Crystal; Symmetry; Theory; Result
AuPd2Zr; I4/mmm; r2SCAN; "intraband plasma frequency 4.54 eV; rms Fermi velocity ⟨v_F²⟩^(1/2) 6.27 ×10⁵ m/s; ρ_0 × λ 15.7 ×10⁻¹⁶ Ω m²; lowest plasma frequency ω_p 4.32 eV; largest principal value of ω_p 4.64 eV; electrical resistivity times electron mean free path (ρ·λ) for transport along the best axis 15.2 ×10⁻¹⁶ Ω m²"
ordered La3In0.75Al0.25; P4/mmm; r2SCAN; "distance between the nearest lanthanum and aluminum atoms 3.52 Å; minimum La–La interatomic distance 3.52 Å; distance between the nearest lanthanum and indium atoms 3.57 Å"
Cr3Ca5O13; P1; r2SCAN+U; "elastic stiffness constant C24 -1.0 GPa; elastic stiffness constant C25 -1.9 GPa; elastic stiffness constant C26 -1.6 GPa; elastic stiffness constant C34 3.3 GPa; elastic stiffness constant C35 0.2 GPa; elastic stiffness constant C36 1.3 GPa"
Ba4SrU3O12; C2; r2SCAN+U; electron effective mass 3.10 m0
SrCuNiF6; C2; r2SCAN+U shifted to the HSE06 gap; "refractive index extrapolated to infinite wavelength 1.45; ion-clamped dielectric constant 2.09; index of refraction at 589 nm 1.45; Δn (long-wavelength limit) 0.033; birefringence (λ = 589 nm) 0.036; ν_d 93"
CsPo2O6; Fd-3m; r2SCAN; "Im ε_inter at ħω = 3 eV 2.9; Im ε_inter at ħω = 5 eV 2.5"
MgCuGeO4; Imma; r2SCAN+U; "E above hull 49 meV atom⁻¹; theoretical density 5.12 g/cm^3"
La4SiPTe2; P2/m; r2SCAN+rVV10; "Im ε_inter at ħω = 3 eV 8.5; Im ε_inter at ħω = 5 eV 8.6"
GaZnAuPd; F-43m; r2SCAN; "Im ε_inter at ħω = 0.5 eV 31; Im ε_inter at ħω = 0.75 eV 7.6; Im ε_inter at ħω = 1 eV 3.8; Im ε_inter at ħω = 1.25 eV 3.0; Im ε_inter at ħω = 1.5 eV 1.9; Im ε_inter at ħω = 2 eV 2.5"
KC3O4N5; P21/c; r2SCAN; "E above hull 751 meV atom⁻¹; cohesive energy 4.64 eV atom⁻¹; theoretical density 2.06 g/cm^3"
Zr2AuGa3; Cm; r2SCAN; computed band gap including spin-orbit coupling 0.00 eV
BePd2; I4/mmm; r2SCAN; "4d orbital population per Pd atom (occupied states) 9.3; palladium 4d band centre (filled states only, Fermi level at zero) -3.03 eV"